Computed values

| crystal | system | theory | remark | log10 of the rate constant in cm³ molecule⁻¹ s⁻¹ (100 °C, high-pressure limit) | log10 of the rate constant in cm³ molecule⁻¹ s⁻¹ (200 °C, high-pressure limit) | log10 of the rate constant in cm³ molecule⁻¹ s⁻¹ (300 °C, high-pressure limit) | log10 of the rate constant in cm³ molecule⁻¹ s⁻¹ (400 °C, high-pressure limit) |
|---|---|---|---|---|---|---|---|
| bimolecular gas-phase exchange Ta(CH3)3Cl2 + GeH4 → TaH(CH3)3Cl + GeH3Cl | - | transition-state theory with Eckart tunneling on PW6B95-D3(BJ)//ωB97X-D3(BJ) | not checked against measurements | -31.6 | -27.8 | -25.2 | -23.4 |
| insertion channel of the gas-phase GeH2 + SiH(CH3)3 reaction leading to CH3Si(CH3)2GeH3 | - | transition-state theory with Eckart tunneling on PW6B95-D3(BJ)//ωB97X-D3(BJ) | the same calculation in ωB97M-V missed its lab check on rates; a lower saddle may exist; overstated, as the saddle lies below the reactants; may be far slower at low pressure | -9.6 | -10.0 | -10.5 | -10.8 |
| gas-phase reaction Si(CH3)3(OCH3) + SiCl(OSiH3)3 → SiCl(CH3)3 + Si(OCH3)(OSiH3)3 | second reactant: a molecular model of a chloride; surface modeled: silica | transition-state theory with Eckart tunneling on PBE0-D3(BJ)//ωB97X-D3(BJ) | not checked against measurements; part of the path wasn't followed, so the barrier may be higher; a lower saddle may exist | -31.6 | -28.5 | -26.4 | -24.9 |
| bimolecular gas-phase exchange WH3(O)F + SiH4 → WH4(O) + SiH3F | - | transition-state theory with Eckart tunneling on ωB97M-V//ωB97X-D3(BJ) (ωB97X-V for some structures) | not checked against measurements | -21.2 | -19.5 | -18.4 | -17.6 |
| bimolecular gas-phase exchange TaH2Cl3 + SiH4 → TaH3Cl2 + SiH3Cl | - | transition-state theory with Eckart tunneling on r²SCAN-D4//ωB97X-D3(BJ) | not checked against measurements | -25.0 | -22.5 | -20.9 | -19.7 |
| formation of SiH3N(CH2)(CH3) and OH from SiH3N(CH3)2 and a free O atom via gas-phase abstraction | - | transition-state theory with Eckart tunneling on CCSD(T)//ωB97X-D3(BJ) | this method's rates of abstraction were about tenfold off measurements | -13.7 | -13.3 | -13.0 | -12.8 |
| the gas-phase protolysis VCl4 + HI → VCl3I + HCl | - | transition-state theory with Eckart tunneling on PW6B95-D3(BJ)//ωB97X-D3(BJ) | the same calculation in ωB97M-V missed its lab check on rates | -21.5 | -19.7 | -18.4 | -17.5 |
| bimolecular gas-phase exchange SiH2F2 + BH3 → SiH3F + BH2F | - | transition-state theory with Eckart tunneling on ωB97M-V//ωB97X-D3(BJ) | not checked against measurements | -20.2 | -18.7 | -17.7 | -17.0 |